First-principles data

At the rigid-ion Morse (force field) level, ZnCaO2 (No. 62) (remark: without LO-TO splitting) shows a highest-frequency Γ mode without LO–TO splitting of 724 cm⁻¹.
At the MACE-MPA-0 (machine-learned potential) level, La3FeAu (C2/m) (remark: without LO-TO splitting) shows a highest-frequency Γ mode without LO–TO splitting of 160 cm⁻¹.
At the SevenNet-l3i5 (machine-learned potential) level, BiSnIn3 (No. 11) (remark: without LO-TO splitting) shows a highest-frequency Γ mode without LO–TO splitting of 106 cm⁻¹.
At the PET-OMat-S (machine-learned potential) level, Bi2PdLa (No. 129) (remark: without LO-TO splitting) shows a highest-frequency Γ mode without LO–TO splitting of 125 cm⁻¹.
At the PBEsol level, Fe9Ge (No. 12) (remark: without LO-TO splitting) shows a highest-frequency Γ mode without LO–TO splitting of 315 cm⁻¹.
According to SevenNet-0+D3(BJ) (machine-learned potential), SiBiTe3 (P-31m) (remark: without LO-TO splitting) has a highest-frequency Γ mode without LO–TO splitting of 427 cm⁻¹.
At the SevenNet-0 (machine-learned potential) level, TlTaF6 (R-3m) (remark: without LO-TO splitting) shows a highest-frequency Γ mode without LO–TO splitting of 650 cm⁻¹.
At the PBEsol level, AuK2Cs3As2 (No. 166) (remark: without LO-TO splitting) shows a highest-frequency Γ mode without LO–TO splitting of 189 cm⁻¹.
According to PBEsol, BiAu3Mg2 (No. 123) (remark: without LO-TO splitting) has a highest-frequency Γ mode without LO–TO splitting of 257 cm⁻¹.
According to LDA, Sn2CdO2Br2 (No. 12) (remark: without LO-TO splitting) has a highest-frequency Γ mode without LO–TO splitting of 440 cm⁻¹.
At the PET-OMat-S (machine-learned potential) level, Pt3Ba (No. 166) (remark: without LO-TO splitting) shows a highest-frequency Γ mode without LO–TO splitting of 157 cm⁻¹.
According to MEAM (force field), NiCo2Fe3 (No. 156) (remark: not the ground state; without LO-TO splitting) has a highest-frequency Γ mode without LO–TO splitting of 297 cm⁻¹.
According to PBEsol, Ti3N (No. 167) (remark: without LO-TO splitting) has a highest-frequency Γ mode without LO–TO splitting of 598 cm⁻¹.
According to PBEsol, NaFeH3 (P63/mmc) (remark: without LO-TO splitting) has a highest-frequency Γ mode without LO–TO splitting of 1423 cm⁻¹.
According to PET-OMAD-S (machine-learned potential), Cu2PdSc4Mg (No. 166) (remark: without LO-TO splitting) has a highest-frequency Γ mode without LO–TO splitting of 301 cm⁻¹.
According to PBEsol, ordered CrTa0.5Nb0.5C2 (No. 166) (remark: without LO-TO splitting) has a highest-frequency Γ mode without LO–TO splitting of 695 cm⁻¹.